[r²SCAN] additional He atom in a-Ti35Si22N43, multi-cell average, minimum-energy site (remark: a most stable site has a host atom moved to another place, and a lower one may have been missed; a lowest site has an imaginary mode, so a lower one may exist; a learned potential made the glass): closest host-atom distance from He = 2.48 angstrom, number of nearest neighbours of He = 9.7